At the HSE06 hybrid DFT level, a (100) slab of Ir2SrSi2 [I4/mmm, tetragonal] (12.3 Å film) shows a density of states within about 0.2 eV of the Fermi level of 0.352 states/eV per atom.

At the DFT (PBEsol) level, a neutral Ni vacancy defect in NiCoFe2 [P-6m2, hexagonal] (36-atom cell) shows a density of states within about 0.4 eV of the Fermi level of 1.574 states/eV per atom, a spin polarisation near the Fermi level of -5.30 %, a net spin moment of the cell of 56.82 μB and a largest spin moment on one atom of 2.201 μB.